Within r²SCAN+rVV10, the reaction Al-N-H* + SiH2Cl2 → Al-N-SiH2Cl* + HCl (next cycle's ligand exchange; following N-H* + AlMe3 → N-AlMe2* + CH4 and then N-AlMe2* + NH3 → N-AlMe(NH2)* + CH4 and then N-AlMe(NH2)* + NH3 → N-Al(NH2)2* + CH4; the grafted Al is bonded to one N and two NH2 of the surface) on β-phase Si₃N₄(0001) at coverages of 6.0 NH₂ nm⁻² and 6.0 NH nm⁻² (1.50 nm² cell) (remark: charges from the smooth valence density) is found to have a q_Bader(reacting H) at the TS of 0.55 e, a q_Bader(reacting Si) at the TS of 2.78 e and a q_Bader(reacting Cl) at the TS of -0.77 e.